Calculated properties

Crystal  System  Theory  Remark  Result
aqueous-phase peracetic acid oxidation of the Si-Ge bond in a SiH2(OH)-Ge(SiH3)3 cluster representing SiGe  extra explicit H2O: 3, etchant: 1 M, path: alternative to the lowest found, mechanism: one-step oxidation  ωB97M-V/SMD//B3LYP-D4  this method missed its lab check; ωB97M-V's barriers for Ge and SiGe are far above those from measured etch rates  Gibbs free energy barrier at 25 °C (largest rise from the reactants or any preceding minimum) 109.7 kJ/mol
aqueous Ga-P scission with HF as the etching species (Ga(OH)2(H2O)-PH2 cluster for GaP)  no further explicit waters, etchant at 1 mol/L, a path on which the metal first binds the new group  PBE0-D3(BJ)/SMD//B3LYP-D4  this method missed its lab check; the metal has fewer neighbors than in many solids, so may react far more easily than its film; the metal may hold too few waters; ωB97M-V's barriers on metals are below measured ones  Gibbs free energy barrier at 25 °C (largest rise from the reactants or any preceding minimum) 67.9 kJ/mol; log10 of the Eyring rate constant per bond (s⁻¹) at 25 °C and 1 M etchant 0.9
aqueous oxidation of the Si-Si bond of SiH3-SiH3 (a cluster model of silicon) by H2O2 with NH3  stepwise oxidation by 1 molar preassociated etchant with 3 added explicit waters  LC-ωPBE-D3(BJ)/SMD//B3LYP-D4  this method missed its lab check  Gibbs free energy barrier at 25 °C (largest rise from the reactants or any preceding minimum) 108.8 kJ/mol; base-10 logarithm of the per-bond Eyring rate in s⁻¹ at 25 °C and a pre-associated etchant concentration of 1 mol L⁻¹ -6.3
aqueous-phase silicon–nitrogen bond hydrolysis assisted by H3PO4 in silicon nitride modeled as the Si(OH)2F-NHSiH3 cluster  associative attack at 1 molar etchant, with 3 more water molecules included explicitly  ωB97M-V/C-PCM//B3LYP-D4  this method missed its lab check; ωB97M-V's Si-N barriers are far below those from measured etch rates  Gibbs free energy barrier at 25 °C (largest rise from the reactants or any preceding minimum) 42.7 kJ/mol; log10 of the Eyring rate constant per bond (s⁻¹) at 25 °C and 1 M etchant 5.3
aqueous cleavage of the B-N bond of B(NH2)(OH)-NHB(NH2)2 (a cluster model of boron nitride) by HF with H3O⁺  microsolvated by 3 additional H2O, c(preassociated etchant) = 1 mol/L, associative path  PBE0-D3(BJ)/SMD//B3LYP-D4  this method missed its lab check; probably overstates the barrier, as another protonated group would leave first; rough, as its top isn't a saddle  Gibbs free energy barrier at 25 °C (largest rise from the reactants or any preceding minimum) 68.1 kJ/mol; base-10 logarithm of the per-bond Eyring rate in s⁻¹ at 25 °C and a pre-associated etchant concentration of 1 mol L⁻¹ 0.9
Si–O bond cleavage in the low-k organosilicate cluster model Si(OSiH3)2(CH3)–OSiH3 by HF with HCl in aqueous solution  with 3 extra waters treated explicitly, 1 mol L⁻¹ preassembled etchant, via an associative path other than the lowest path identified  LC-ωPBE-D3(BJ)/SMD//B3LYP-D4  this method missed its lab check  Gibbs free energy barrier at 25 °C (largest rise from the reactants or any preceding minimum) 86.1 kJ/mol
the aqueous cleavage of the Ge-O bond of GeCl3-OGeH3 (a cluster model of GeO2) by HCl  3 further explicit waters, etchant at 1 mol/L, its parts already together, associative path  LC-ωPBE-D3(BJ)/SMD//B3LYP-D4  this method missed its lab check  Gibbs free energy barrier at 25 °C (largest rise from the reactants or any preceding minimum) 55.8 kJ/mol; base-10 logarithm of the per-bond Eyring rate in s⁻¹ at 25 °C and a pre-associated etchant concentration of 1 mol L⁻¹ 3.0
aqueous-phase silicon–nitrogen bond hydrolysis assisted by H3PO4 in silicon nitride modeled as the Si(NH2)3-NH2 cluster  associative attack at 1 molar etchant, with 3 more water molecules included explicitly  ωB97M-V/C-PCM//B3LYP-D4  this method missed its lab check; ωB97M-V's Si-N barriers are far below those from measured etch rates  Gibbs free energy barrier at 25 °C (largest rise from the reactants or any preceding minimum) 52.3 kJ/mol; log10 of the Eyring rate constant per bond (s⁻¹) at 25 °C and 1 M etchant 3.6
aqueous cleavage of the Si-O bond of SiF-O at a corner of the cage Si4O6, whose other corners bear H (a cluster model of SiO2) by acid hydrolysis with H3O⁺  associative attack at 1 molar etchant, with 3 more water molecules included explicitly  r2SCAN-D4/SMD//B3LYP-D4  this method missed its lab check; probably too high, as the hydronium must stay beside the bond  Gibbs free energy barrier at 25 °C (largest rise from the reactants or any preceding minimum) 59.7 kJ/mol; log10 of the Eyring rate constant per bond (s⁻¹) at 25 °C and 1 M etchant 2.3
aqueous cleavage of the Si-O bond of Si(CH3)-O at a corner of the cage Si4O6, whose other corners bear H (a cluster model of a low-k organosilicate) by F⁻  associative attack at 1 molar etchant, with 3 more water molecules included explicitly  r2SCAN-D4/SMD//B3LYP-D4  this method missed its lab check  Gibbs free energy barrier at 25 °C (largest rise from the reactants or any preceding minimum) 40.9 kJ/mol; log10 of the Eyring rate constant per bond (s⁻¹) at 25 °C and 1 M etchant 5.6
Ge–Si oxidation reaction between HO2⁻ and the GeH(GeH3)(SiH3)–SiH3 molecular cluster model of SiGe in aqueous solution  1 M etchant, +3 explicit H2O, multi-step oxidation  LC-ωPBE-D3(BJ)/SMD//B3LYP-D4  this method missed its lab check; ωB97M-V's barriers for Ge and SiGe are far above those from measured etch rates  Gibbs free energy barrier at 25 °C (largest rise from the reactants or any preceding minimum) 86.6 kJ/mol; log10 of the Eyring rate constant per bond (s⁻¹) at 25 °C and 1 M etchant -2.4
the aqueous cleavage of the Si-O bond of Si(OH)2F-OSi(OH)3 (a cluster model of SiO2) by HF with H3O⁺  3 further explicit waters, etchant at 1 mol/L, its parts already together, associative path  PBE0-D3(BJ)/SMD//B3LYP-D4  this method missed its lab check  Gibbs free energy barrier at 25 °C (largest rise from the reactants or any preceding minimum) 39.6 kJ/mol; base-10 logarithm of the per-bond Eyring rate in s⁻¹ at 25 °C and a pre-associated etchant concentration of 1 mol L⁻¹ 5.8